- CuInSnS4 (No. 74), (110) slab: r²SCAN ionisation energy 5.70 eV
- Li8NbO6 (P-1), (001) surface: r²SCAN ionisation energy 3.27 eV
- La5Ge3C (P63/mcm), (10-12) surface: r²SCAN ionisation energy 2.42 eV
- Mg2Cd8Be10Se15S5 (No. 7), (010) slab: r²SCAN+rVV10 ionisation energy 6.20 eV
- Ti3WN6 (No. 206), (111) slab: r²SCAN ionisation energy 5.95 eV
- BeAlF5 (No. 85), (001) slab: r²SCAN ionisation energy 8.70 eV
- Al3SbP2 (No. 113), (103) slab: r²SCAN+rVV10 ionisation energy 5.37 eV
- LiSrAs (No. 187), (11-22) slab: r²SCAN+rVV10 ionisation energy 3.77 eV
- bismuth orthoborate (BiBO3) (No. 19), (101) slab: r²SCAN ionisation energy 6.09 eV
- MgGeV2O8 (C2/m), (110) surface: r²SCAN ionisation energy 7.00 eV
- Li2Fe2O3 (No. 5), (001) slab: r²SCAN+U+rVV10 ionisation energy 2.07 eV
- CuBe2P2N5 (No. 36), (100) slab: r²SCAN+rVV10 ionisation energy 4.62 eV
- LiAlTeSe (Pna21), (010) surface: r²SCAN+rVV10 ionisation energy 6.01 eV
- Cd3Sb2O6 (No. 2), (100) slab: r²SCAN ionisation energy 5.26 eV
- zinc silicon nitride (ZnSiN2) (No. 115), (112) slab: r²SCAN ionisation energy 5.78 eV
- CdAlSbS (No. 160), (11-20) slab: r²SCAN+rVV10 ionisation energy 5.28 eV
- Cu2V2O7 (C2), (001) surface: r²SCAN+U+rVV10 ionisation energy 7.17 eV
- rubidium stannate (Rb2SnO3) (No. 63), (110) slab: r²SCAN ionisation energy 3.24 eV
- Zn3BeO4 (No. 31), (210) slab: r²SCAN ionisation energy 6.13 eV
- alpha-cristobalite silica (No. 92), (101) slab: r²SCAN ionisation energy 7.62 eV; vs experiment: SiO2 (amorphous): ionisation energy 9.4 eV
- Na3Be2ZnP3 (Cmcm), (001) surface: r²SCAN ionisation energy 1.84 eV
- MgSi2O5 (No. 52), (101) slab: r²SCAN ionisation energy 6.56 eV
- SrW6O12 (No. 148), (10-11) slab: r²SCAN ionisation energy 4.85 eV
- NdBe2BN3H (No. 190), (0001) slab: r²SCAN (remark: 4f levels left out) ionisation energy 2.77 eV
- Na6WN4 (No. 137), (101) slab: r²SCAN ionisation energy 2.69 eV
- MgSO3 (R-3), (11-20) surface: r²SCAN ionisation energy 6.58 eV
- FeAlCrO4 (No. 74), (110) slab: r²SCAN ionisation energy 3.61 eV
- rhodium(III) oxide (Rh2O3) (No. 60), (100) slab: r²SCAN ionisation energy 4.82 eV
- Y2AlN3 (No. 62), (013) slab: r²SCAN ionisation energy 3.88 eV
- Ba5Ge4S3 (No. 11), (001) slab: r²SCAN ionisation energy 3.30 eV
- lead uranate (PbUO4) (No. 57), (100) slab: r²SCAN ionisation energy 5.30 eV
- Tl10Sr12O17 (No. 164), (0001) slab: r²SCAN ionisation energy 5.19 eV